First-principles data

ordered Hf0.25Zr0.5Ti0.25Se2 (space group P2/m, no. 10), freestanding sheet, 2 layers thick by r2SCAN+rVV10 -> ionization energy 5.8 eV
CuNi5 (space group Cm, no. 8) by EAM (force field) -> volume 11 Å³ per atom
r-BN (space group R3m, no. 160), freestanding sheet, 2 layers thick by HSE06@PBE (remark: doubtful) -> electron affinity 0.8 eV; vs lab value: BN (cubic, F-43m): electron affinity -0.3 eV
AlBAsSb (space group R3m), (11-20) surface, 5.8 Å film by DFT (r2SCAN) (remark: doubtful: it includes the strain energy of another functional's geometry) -> surface energy 0.2 J/m²
AlZr3(0001) surface (space group P63/mmc, no. 194), 10.0 Å thin film by DFT-PBEsol -> work function 4.1 eV
MoZrN2(11-20) surface (space group P-6m2, no. 187), 4.4 Å thin film by DFT-PBE -> density of states within about 0.2 eV of the Fermi level 0.744 states/eV per atom
WK2Br3Cl3 (space group Fmm2, no. 42) by SevenNet-l3i5 (machine-learned potential) (remark: doubtful: the cell and its end members may not have kept one structure) -> energy of mixing from K2WCl6 and K2WBr6 in the Fm-3m structure 6.635 meV/atom
Ba3SrNb2O9 (space group P-3m1) by DFT-PBE -> calculated widest gap near the Fermi level 2.999 eV, calculated gap between filled and empty levels 2.999 eV